{"formula": "V₄C₃", "sg": "Cmmm", "xc": "HSE12s", "density of states within about 0.2 eV of the Fermi level [states/eV per atom]": 0.440}
{"formula": "HgO", "sg": "R3m", "case": "on the lattice of CdO", "xc": "r²SCAN", "density of states within about 0.2 eV of the Fermi level [states/eV per atom]": 0.083}
{"formula": "Mn₂InC₂", "sg": "Cmmm", "xc": "BEEF-vdW", "remark": "not the ground state", "density of states within about 0.2 eV of the Fermi level [states/eV per atom]": 0.449, "spin polarisation near the Fermi level [%]": -23.36, "largest spin moment on one atom [μB]": 3.276}
{"formula": "B2 MnZn", "xc": "LDA", "density of states within about 0.2 eV of the Fermi level [states/eV per atom]": 0.629, "mean Fermi velocity [10⁵ m/s]": 2.691, "spin polarisation near the Fermi level [%]": -64.97, "largest spin moment on one atom [μB]": 2.654, "measured": "Mn0.50Zn0.50 (alloy, β1, CsCl type, Pm-3m): ordered moment 3.4 μB (for Mn, canted, total Mn moment, neutron diffraction)"}